Calculated properties

formula  space group  system  theory  remark  weakest principal silicon-29 hyperfine coupling [MHz]  intermediate-magnitude principal value of the ²⁹Si hyperfine tensor [MHz]  ²⁹Si A-tensor eigenvalue of greatest magnitude [MHz]
4H-SiC  -  Ti–H defect pair (Ti$_{Si}$–H$_{i}$), 4H polytype, charge 0, spin 1/2, on the quasi-cubic site of Si, about Cs symmetry, nucleus: Si with 4 C at 1.88 to 1.91 Å, 3.39 Å from the atom with the most spin  DFT-HSE06  this charge is never the stable one; the isotropic part lacks core polarization  -13.8  -13.9  -16.7
diamond cubic Si  Fd-3m  Bi–N defect pair (Bi$_{Si}$–N$_{i}$), charge +1, spin 1/2, about Cs symmetry, nucleus: Si with 1 N at 1.76 Å and 3 Si at 2.33 to 2.41 Å, 3.08 Å from the atom with the most spin  DFT-HSE06  sensitive to the k-mesh; the isotropic part lacks core polarization  -51.6  -52.4  -62.1